DFT results

At the HSE03 level, an atomically thin sheet of CdO2Pb (biaxially strained in plane by +1%) (remark: doubtful) shows an ionization potential (IP) of 4.53 eV.
At the DFT (PBE) level, trigonal N6Nb5Ta in No. 156 shows a V/N of 13.2 Å³/atom.
At the DFT (PBEsol) level, tetragonal BrCaPSr in No. 123 shows a G_Hill of 27.90 GPa, a polycrystalline Young's modulus (Hill) of 68.54 GPa, an elastic constant C11 of 67.95 GPa, an elastic constant C12 of 31.85 GPa, an elastic constant C13 of 10.75 GPa and an elastic constant C33 of 144.9 GPa.
According to RPBE, trigonal As4CMoW4 in No. 156 has a density of states within about 0.2 eV of the Fermi energy of 0.447 states/eV per atom.
At the vdW-DF-cx level, MgZnO2 in P3m1 shows an electron effective mass m* of 0.29 mₑ.
According to MACE-MPA-0 (machine-learned potential), monoclinic AlInN3Y in No. 4 has a ΔHf of -0.98 eV/atom.
At the r2SCAN+rVV10 level, monoclinic ordered PdGe0.25Si0.75 in No. 6 (remark: doubtful: it includes the strain energy of another functional's geometry) shows a ΔHf of -0.49 eV/atom.
According to DFT-LDA, orthorhombic Mo2Se8TaW in No. 25 (remark: doubtful: it includes the strain energy of another functional's geometry) has a ΔHf of -0.71 eV/atom.
According to DFT (PBEsol), rutile F2Mg in No. 136 (+2% equibiaxial strain in (001), other strain components zero) has a mean clamped-ion dielectric constant of 2.021, a mean long-wavelength refractive index of 1.421 and a ne − no of 0.012. Experimentally, unstrained F2Mg (P42/mnm) has a refractive index of 1.38 (approximate) and a size of the birefringence of 0.012 (single crystal, at 589.3 nm). Experimentally, unstrained F2Mg (rutile, P42/mnm) has an electronic permittivity of 1.9.
At the HSE06@PBE level, CsAu2Cl3 in Cmcm shows a calculated energy gap of 2.89 eV.
At the PBE0@PBE level, an atomically thin sheet of ordered W0.5Mo0.5Te2 shows a calculated energy gap of 2.33 eV.
According to optB86b-vdW, zinc-blende Sn0.5Ge0.5 (remark: doubtful) has a density of states within about 0.2 eV of the Fermi energy of 0.054 states/eV per atom.
At the MACE-MPA-0 (machine-learned potential) level, tetragonal NbO6Pb2Sc in No. 123 (remark: without LO-TO splitting) shows a highest Γ-point phonon frequency of 715 cm^-1.
According to DFT-LDA, orthorhombic GeO6Si2 in No. 21 ((010)-plane biaxial strain: +2%) has an electron effective mass m* of 0.55 mₑ.
According to PBE+D3(BJ), monoclinic ordered W0.5Mo0.5Se2 in No. 12 (-1.5% strain applied along the [010] axis) has a V/N of 19.6 Å³/atom.
At the DFT (PBEsol) level, an atomically thin sheet of ClFeO (remark: not the ground state) shows a WF of 6.30 eV.
At the DFT (PBEsol) level, monoclinic ordered Ge0.375Si0.625 in No. 8 (+1.5% strain applied along the [100] axis) (remark: without LO-TO splitting) shows a highest Γ-point phonon frequency of 485 cm^-1.
At the DFT (PBEsol) level, monoclinic GeNiRuSi in No. 6 (with the lattice vectors of CoNiGeSi) shows a mean nearest-neighbour (NN) spacing of 2.289 angstrom and a d_avg (Ru site to first-shell neighbours) of 2.480 angstrom.
According to DFT (PBE), orthorhombic GeO4Ti in No. 65 has a ΔHf of -2.32 eV/atom.
At the DFT (PBE) level, orthorhombic HfSi in No. 65 (remark: without LO-TO splitting) shows a highest Γ-point phonon frequency of 311 cm^-1.
At the DFT (PBEsol) level, tetragonal CuH6Pb2 in No. 139 shows a N(EF) of 0.148 states/eV per atom.
At the DFT (PBE) level, SnSi7C8 in P3m1 (remark: doubtful: it includes the strain energy of another functional's geometry) shows a ΔHf of -0.06 eV/atom.
At the PBE+D3(BJ) level, SnZnO2 in P4mm shows a ΔHf of -1.13 eV/atom.
According to DFT (PBEsol), Ba2TiRuO6 in P4/mmm has a transverse acoustic velocity vT in polycrystalline form of 3.863 km/s and a Debye characteristic temperature from elastic data of 551.6 K.
At the MACE-MPA-0 (machine-learned potential) level, an atomically thin sheet of CrI3 (biaxially strained in plane by +3%) shows a strain energy per atom of 8.986 meV/atom and an average in-plane stress σ2D (+ tensile, − compressive) of 0.834 N/m.
At the PBE+D3(BJ) level, hexagonal MoS2Se2Ta in No. 187 shows a V/N of 19.2 Å³/atom.
According to DFT-LDA, tetragonal ordered Hf0.75Zr0.25O2 in No. 111 (-2% strain applied along the [001] axis) has an electron effective mass m* of 0.77 mₑ.
According to DFT-LDA, hexagonal N2SiZn in No. 187 (at 6 GPa) has a density of states within about 0.2 eV of the Fermi energy of 0.258 states/eV per atom and a Fermi-surface average of vF of 5.592 10⁵ m/s.
According to DFT-LDA, an atomically thin sheet of SeTeW (biaxially strained in plane by +2.4%) has an ionization potential (IP) of 5.24 eV.
According to SevenNet-l3i5+D3(BJ) (machine-learned potential), orthorhombic ordered Ge0.5Si0.5O2 in No. 65 ((001)-plane biaxial strain: +3%) has a V/N of 9.0 Å³/atom.
At the DFT (PBEsol) level, tetragonal CuO4Pr2 in No. 139 shows a ΔHf of -2.76 eV/atom.
According to rev-vdW-DF2, monoclinic ordered W0.75Mo0.25Te2 in No. 6 (strained +2.25% in shear between [001] and [100]) has a calculated energy gap of 0.00 eV.